Calculated properties

At the PBEsol on HSE06 geometries level, Ta on Al's site in alpha-Al2O3 [R-3c] (charge 0, spin 1, about C3 symmetry, nucleus: Ta with 6 O at 2.04 to 2.12 Å, part of the defect and with the most spin) (remark: transition-metal guests' couplings missed their lab check; much of the isotropic part may be the PAW potential's error; the PAW potential made test molecules' isotropic parts too large; the orbital term is left out, and may be large; the isotropic part lacks core polarization) shows an isotropic hyperfine coupling constant of ¹⁸¹Ta of -327 MHz.

According to PBE0-D3(BJ)//ωB97X-D3(BJ), the gas-phase protolysis BHCl2 + H2 → BH2Cl + HCl has a molar reaction enthalpy ΔrH at T = 298 K of 79.3 kJ/mol.

At the r2SCAN with semicore states level, an O atom (bonded to 2 In and 2 Zn at 2.04 to 2.21 Å) in amorphous In-Zn mixed oxide with a molar In-to-Zn ratio of 1:2 (pristine, quenched model 4) (remark: such values missed their lab check; a learned potential made the glass) shows a NQCC C_Q for ¹⁷O of 1.84 MHz.

According to r²SCAN, Hf on Si's site next to interstitial Na in alpha-quartz SiO2 [P3221] (net spin 0 μB at charge +1 and 1 μB at charge 0) (remark: one charge is never the lowest (negative U); from an extrapolated curve; such values missed their lab check) has a structural relaxation energy of the q = 0 state from the atomic positions of the q = +1 state of 1.37 eV and an electron–phonon coupling strength (Huang–Rhys factor) in charge state 0, from the geometry of charge state +1 of 45.

According to CCSD(T)//ωB97X-D3(BJ), the gas-phase dissociative ionization e⁻ + GeCl2(OMe2) → GeCl2 + Me2O⁺ + 2 e⁻ (remark: not checked against measurements) has a thermodynamic threshold (T = 0 K) of 10.62 eV.

At the B3LYP-D4/C-PCM level, the second transition state in the aqueous cleavage of the Si-C bond of SiF3-CH2Si(OH)3 (a cluster model of SiC or SiCO) by water (3 further explicit waters, in pure water, associative path; at this point: Si-C breaks and 2 H transfers) shows a r(Si–C_leaving) of 1.962 Å and a magnitude of the imaginary frequency ν‡ of 188 cm-1.

According to PBEsol on HSE06 geometries, a nearest-neighbor Ta_Hf–La_Hf pair in HfO2 (hafnium dioxide) [Pca21] (charge -1, spin 1/2, about C1 symmetry, nucleus: Hf with 7 O at 2.04 to 2.24 Å, 3.51 Å from the atom with the most spin) (remark: the electron may be partly the host's own) has an integrated spin magnetization in the atom's Voronoi volume of 0.005 electrons.

At the rev-vdW-DF2 level, the dissociation of adsorbed BH3 into adsorbed BH2 and H on B-precovered Ru(10-15) (11.8 B atoms per nm²) (in-plane cell area 1.35 nm²) (remark: this method missed its lab check on clean surfaces' barriers) shows a reaction barrier measured from the adsorbed reactant of 0.18 eV, an activation energy of the reverse reaction from the separately adsorbed products of 0.35 eV, an apparent activation energy relative to the gas-phase reactant of -2.56 eV and a change in apparent activation energy relative to the clean surface, both measured from the gas phase of 0.30 eV.

At the HSE level, Pb_Mo in 3R-molybdenum(IV) sulfide shows a most positive stable charge of 0.00 e and a minimum stable charge state of -2 e.

At the harmonic transition-state theory on RPBE//rev-vdW-DF2 level, the decomposition of surface-bound H2O to surface-bound OH and H on Rh(111) with 3.0 coadsorbed CH2CHCH2 per nm² (in-plane cell area 1.01 nm²) shows a log10 of the forward rate constant in s⁻¹ at 200 °C of 1.2, a log10 of the forward rate constant in s⁻¹ at 300 °C of 3.0, a log10 of the forward rate constant in s⁻¹ at 400 °C of 4.2, a log10 of the reverse rate coefficient in s⁻¹ per surface site at 300 °C, for unit coverages of the reacting species of 7.7 and a log10(reaction probability per collision from the gas) at 300 °C, site blocking by the layer ignored of -11.9.

According to r2SCAN on HSE06 geometries, a nearest-neighbor Al_Hf–Al_Hf pair in ordered Hf0.5Zr0.5O2 [Pc] (polar orthorhombic phase, Hf and Zr in alternate (001) planes, charge -1, spin 1/2, about C1 symmetry, nucleus: Al with 6 O at 1.86 to 2.03 Å, part of the defect, 1.86 Å from the atom with the most spin) (remark: this charge is never the stable one) has a quadrupole coupling constant CQ(²⁷Al) of -5.91 MHz and an integrated spin magnetization in the atom's Voronoi volume of -0.009 electrons.

At the r²SCAN level, Pt at the Σ3 (112)[1-10] symmetric tilt grain boundary in fcc Cu (substituting for Cu 2.5 Å from the boundary plane, one solute atom per 0.63 nm²) (remark: this method missed its lab check) shows a ΔE_seg (bulk Cu substitutional reference, negative = exothermic segregation) of 0.02 eV.

According to PBEsol on HSE06 geometries, a nearest-neighbor V_N–O_N pair in wurtzite gallium(III) nitride [P63mc] (charge +1, spin 1/2, about Cs symmetry, nucleus: Ga with 3 N at 1.94 to 1.98 Å, 2.91 Å from the atom with the most spin) has a nuclear quadrupole coupling constant (NQCC) of gallium-69 of 33.0 MHz and an integrated spin magnetization in the atom's Voronoi volume of 0.057 electrons.

According to ωB97M-V/SMD//B3LYP-D4, the aqueous cleavage of the Si-C bond of Si(OH)F2-CH3 (a cluster model of a low-k organosilicate) by HF with H3O⁺ (3 further explicit waters, etchant at 1 mol/L, its parts already together, associative path) (remark: this method missed its lab check) has a gas-phase electronic term ΔE‡_gas of the Gibbs energy of activation at 25 °C of 89.5 kJ/mol, a continuum solvation component of the Gibbs free energy barrier at 25 °C of -5.9 kJ/mol, a ΔZPE‡ at 25 °C of 10.6 kJ/mol, a thermal enthalpy contribution to ΔG‡ at 25 °C of -1.4 kJ/mol and an entropic contribution (−TΔS‡) to the Gibbs free energy of activation at 25 °C of 56.7 kJ/mol.

According to r²SCAN, an additional F atom in a-Ta50Si20N30 (one cell, ground-state site, nearby Ta at 2.14, 2.17 and 2.20 Å) (remark: a most stable site has a host atom moved to another place, and a lower one may have been missed; a learned potential made the glass) has a Bader charge on F of -0.81 e, a partial atomic volume Ω_F (rough estimate) of 7.7 Å3 and a maximum host-atom displacement (N atom) of 2.29 Å.

At the RPBE//rev-vdW-DF2 level, the reaction Ni(CH2CHCH2)(Cp)* → Ni(cyclo[CCHCHCHCH])(CH2CHCH2)* + H* on Ni/Si-terminated NiSi(111) precovered with 1.9 (Cp) per nm² (in-plane cell area 1.54 nm²) shows a reaction barrier measured from the adsorbed reactant of 1.36 eV and an apparent activation energy relative to the gas-phase reactant of 1.14 eV.

At the r2SCAN with semicore states level, a Ga atom (bonded to 4 O at 1.81 to 1.90 Å) (the lower in coupling of 2 such) in amorphous Ga-Zn mixed oxide with a molar Ga-to-Zn ratio of 2:1 (pristine, quenched model 8) (remark: such values missed their lab check; a learned potential made the glass) shows a ⁷¹Ga quadrupolar coupling constant C_Q of -9.8 MHz.

At the LAK on r2SCAN geometries level, a Zn atom (bonded to 5 O at 1.98 to 2.10 Å) in amorphous In-Ga-Zn oxide (In:Ga:Zn = 5:1:3) (defect-free, quenched sample 6) (remark: such values missed their lab check; a learned potential made the glass; the sign means little, as η is near 1) shows a QCC C_Q for Zn-67 of -12.3 MHz.

At the HSE level, Mg on Si's site next to Mg on Si's site in beta-Si3N4 [P63/m] (in its lowest form at each charge) (remark: the pair may not be bound; the supercell may bias an open shell's anisotropy; not checked against measurements) shows a dE_f/dε_∥ ((001) biaxial strain, tension positive, charge state -3, EF = E_VBM) of -444 meV/%, a dE_f/dε for uniaxial stress ∥ [100] (ε > 0 in tension, q = -3, EF = E_VBM, min. over orientations) of -196 meV/% and a formation energy change per unit tensile strain under [100] uniaxial stress, highest value over orientations, q = -3, EF at the valence band maximum of -85 meV/%.

At the r²SCAN level, Li solute at the Σ5(210)[001] STGB in bcc Mo (solute on the Mo site 0.3 Å away from the interface plane, boundary area of 0.89 nm² per solute atom) (remark: this method missed its lab check) shows a ΔE_seg (bulk Mo substitutional reference, negative = exothermic segregation) of -0.56 eV.

At the r²SCAN level, a nearest-neighbor S_As–Be_Ga pair in zinc-blende gallium(III) arsenide (charge 0, C3v symmetry, atom: the defect's Be, with 1 S and 3 As as neighbours) shows a largest wavenumber from the one-atom partial Hessian (rest of the lattice frozen) of 458 cm-1, a second-highest vibrational wavenumber from the single-atom partial Hessian (all other atoms frozen) of 458 cm-1 and an Einstein wavenumber along the softest principal axis (all other atoms fixed) of 345 cm-1.

According to r2SCAN+rVV10, the etch step HCl(g) → Cl (on 1 Zr) + H (on 1 O) (HCl splitting its H-Cl bond, starting over Zr and O) on monoclinic ZrO2(-111) hydroxylated with 2.3 terminal and 2.3 bridging OH plus 2.3 H2O per nm² (simulation cell of 1.33 nm²) (remark: not checked against measurements; no saddle was found) has a ΔE‡ relative to the initial state of the path of 0.00 eV.

At the PBEsol on HSE06 geometries level, Zn on Si's site next to interstitial Cr in diamond cubic Si [Fd-3m] (charge +1, spin 3/2, about C3v symmetry, nucleus: Si with 4 Si at 2.36 to 2.40 Å and 1 Cr at 2.87 Å, 2.87 Å from the atom with the most spin, mean of 3 alike) (remark: may be spin-contaminated; the isotropic part lacks core polarization) shows a Si-29 contact hyperfine constant of -1.34 MHz and an axial spin-dipolar term b of the ²⁹Si A-tensor (A∥ = a_iso + 2b) of -1.61 MHz.

According to r2SCAN with half a core hole, an O atom (neighbours Ga at 1.84 Å (which has 4 O), Ga at 1.90 Å (4 O), In at 2.14 Å (5 O); 2.1 Å from the defect) at an O vacancy (charge +2; the missing O was bonded to 1 In, 2 Ga and 1 Zn; nearest metals In at 1.9 Å, Ga at 2.2 Å, Zn at 2.2 Å, Ga at 2.3 Å and Zn at 2.9 Å) in amorphous In-Ga-Zn oxide (In:Ga:Zn = 2:1:1) (1 eV broadening, energy scale calibrated to ZnO's measured peak) (remark: such values missed their lab check; a learned potential made the glass) has an O K-edge XANES onset energy at σ = 0.25 Mb of 531.53 eV, a normalized first moment of the O K-edge XAS spectrum over 528–548 eV of 539.06 eV, a 1st peak energy in O K-XANES (of 3 peaks) of 532.4 eV, an O K-edge absorption peak energy (2nd of 3 peaks) of 535.0 eV and a hν at O K-edge XAS peak 3 of 3 of 539.3 eV.